Computed values

Compound  Case  Method  Maximum restoring force on GeBr [eV/Å]  GeBr rise at max. force [Å]  θ of ejected GeBr (from the normal, on clearing the surface) [degrees]  Lateral kinetic energy of GeBr as it clears the surface [eV]  Rotation-vibration kinetic energy of the GeBr fragment as it breaks free of the surface [eV]  Slab KE as the GeBr fragment clears the surface [eV]
surface formed when 6.3 Br atoms per nm² are added to clean Ge(100) with p(2×2) dimer buckling  recoil ejection of GeBr from the surface, single trajectory, recoil energy 7.012 eV, whole GeBr group kicked along the outward surface normal, 3 Ge–Ge bonds to the surface, group's Ge atom 2.18 Å below the topmost atom, 1.28 nm² cell, 0 K  r2SCAN molecular dynamics  3.46  1.00  14  0.03  0.30  0.74